Within r2SCAN+rVV10, a vacuum-separated HfO2 (100) slab containing 6 cation layers and constructed from the monoclinic structure (space group P21/c) (surface loading of 2 HF for every 27 Å² of each face) (remark: not checked against measurements) is found to have a layer-resolved ECoN averaged over both slab faces, cation layer 1 from the surface of 6.6, a layer-resolved ECoN averaged over both slab faces, cation layer 2 from the surface of 6.8 and a layer-resolved ECoN averaged over both slab faces, cation layer 3 from the surface of 6.8.
Within r2SCAN+rVV10, a t-ZrO2 (001) slab in vacuum (P42/nmc, 6 cation layers) ((a, b, c) = (3.6, 3.6, 5.2) Å for indexing, 2:1 F-for-O exchange on both faces, 1 O replaced per face per 26 Å² cell) (remark: not checked against measurements; the film left that phase as it relaxed, and what it became depends on the search) is found to have a layer-resolved ECoN averaged over both slab faces, cation layer 1 from the surface of 6.0, a layer-resolved ECoN averaged over both slab faces, cation layer 2 from the surface of 6.6 and a layer-resolved ECoN averaged over both slab faces, cation layer 3 from the surface of 6.7.
a free-standing (0001) film of 10 cation layers cut from wurtzite (P63mc) GaN (bare) was studied in r2SCAN+rVV10 (remark: not checked against measurements; the relaxation didn't fully converge), where its effective coordination number in cation layer 1, counted from the positively polarized surface equals 3.0, its effective coordination number in cation layer 2, counted from the positively polarized surface equals 4.0, its effective coordination number in cation layer 3, counted from the positively polarized surface equals 4.0, its effective coordination number in cation layer 4, counted from the positively polarized surface equals 4.0, its effective coordination number in cation layer 5, counted from the positively polarized surface equals 4.0 and its effective coordination number in cation layer 6, counted from the positively polarized surface equals 4.0.
Within r2SCAN+rVV10, a freestanding (100)-oriented Hf0.5Zr0.5O2 thin film 2 cation layers thick, cut from the ferroelectric orthorhombic Pca2_1 phase (polarized along c, alternating planes of hafnium and zirconium, 2 oxygen per 26 Å² of each face exchanged for 2 fluorine apiece) (remark: not checked against measurements) is found to have an effective coordination number in cation layer 1, counted from the positively polarized surface of 6.7 and an effective coordination number in cation layer 2, counted from the positively polarized surface of 6.6.
c-CeO2(110) (fluorite, Fm-3m, free-standing slab, 8 cation layers) (surface loading of 6 H2O for every 42 Å² of each face) was studied in r2SCAN+rVV10 (remark: not checked against measurements), where its layer-resolved ECoN averaged over both slab faces, cation layer 1 from the surface equals 7.4, its layer-resolved ECoN averaged over both slab faces, cation layer 2 from the surface equals 7.9, its layer-resolved ECoN averaged over both slab faces, cation layer 3 from the surface equals 8.0 and its layer-resolved ECoN averaged over both slab faces, cation layer 4 from the surface equals 8.0.
an unsupported slab model of β-Ga2O3(010) built from 10 cation layers of the C2/m crystal (reference cell for hkl: 12.2 × 3.0 × 5.8 Å, adsorbate loading per face: 4 H2O per 69 Å²) was studied in r2SCAN+rVV10 (remark: not checked against measurements), where its layer-resolved ECoN averaged over both slab faces, cation layer 1 from the surface equals 4.4, its layer-resolved ECoN averaged over both slab faces, cation layer 2 from the surface equals 4.9, its layer-resolved ECoN averaged over both slab faces, cation layer 3 from the surface equals 4.9, its layer-resolved ECoN averaged over both slab faces, cation layer 4 from the surface equals 4.9 and its layer-resolved ECoN averaged over both slab faces, cation layer 5 from the surface equals 4.9.
a free-standing (100)-cut slab of Pbca TiO2 (brookite) containing 5 layers of metal atoms (indexed with a = 9.2 Å, b = 5.4 Å, c = 5.1 Å, no adsorbates) was studied in r2SCAN+rVV10 (remark: not checked against measurements), where its effective coordination number (ECoN) of cation layer 1 from the higher-vacuum-level surface equals 4.4, its effective coordination number (ECoN) of cation layer 2 from the higher-vacuum-level surface equals 5.8, its effective coordination number (ECoN) of cation layer 3 from the higher-vacuum-level surface equals 5.9, its effective coordination number (ECoN) of cation layer 4 from the higher-vacuum-level surface equals 5.9 and its effective coordination number (ECoN) of cation layer 5 from the higher-vacuum-level surface equals 4.3.
a freestanding (11-20)-oriented α-Al2O3 (corundum structure, R-3c) film 6 cation layers thick (reference cell for hkl: 4.8 × 4.8 × 13.0 Å, adsorbate loading per face: 1 H2O per 36 Å²) was studied in r2SCAN+rVV10 (remark: not checked against measurements), where its layer-resolved ECoN averaged over both slab faces, cation layer 1 from the surface equals 5.3, its layer-resolved ECoN averaged over both slab faces, cation layer 2 from the surface equals 5.8 and its layer-resolved ECoN averaged over both slab faces, cation layer 3 from the surface equals 5.8.